First-principles data

Crystal  System  Method  Surface energy [J/m2]
alumotantite (aluminum tantalate)  (010)-oriented surface, thickness t = 5.6 Å  r²SCAN  0.99
B1 rubidium fluoride(001)  thickness t = 16.8 Å  PBEsol+D3(BJ)  0.43